Calculated properties

- CaIn<sub>2</sub>Te<sub>4</sub> (I422, No. 97), biaxial ε<sub>∥</sub> = -1.5%, (001) plane: HSEsol theoretical minimum direct band gap 1.586 eV
- α-CF4 (C2/c), +1.5% biaxial strain in the (001) plane, other dimensions held: HSE06+D3 theoretical minimum direct band gap 11.79 eV, strain energy per atom -0.346 meV atom⁻¹, direction-averaged in-plane stress σ<sub>ip</sub> (positive for tension) 0.186 GPa
- BaYAgSe<sub>3</sub> (Cmcm, No. 63): PBEsol theoretical minimum direct band gap 1.468 eV
- C<sub>5</sub>H<sub>3</sub>IN<sub>2</sub>O<sub>2</sub> (P1, No. 1), at p = 4 GPa: DD-r2SCANH+SOC theoretical minimum direct band gap 2.911 eV, median of the energy distribution of optical transitions 7.781 eV
- PbSe (I4/mmm): rev-vdW-DF2 theoretical minimum direct band gap 1.066 eV [measured: PbSe (rocksalt, Fm-3m): smallest direct gap = 0.29 eV (300 K)]
- Sr2FeCuO4 (C2/m), at 4.5 GPa: HSE06 theoretical minimum direct band gap 2.530 eV, largest local spin magnetic moment μ<sub>spin</sub> 2.639 μB
- La<sub>3</sub>Y<sub>2</sub>LuO<sub>9</sub> (P3m1, No. 156): HSE06 theoretical minimum direct band gap 5.189 eV
- tin telluride (Pnma, No. 62), [010] axis strained by +1%, remaining dimensions unchanged: r²SCAN theoretical minimum direct band gap 0.781 eV [measured: unstrained SnTe (rock-salt, Fm-3m): band gap = 0.3 eV (0 K, direct)]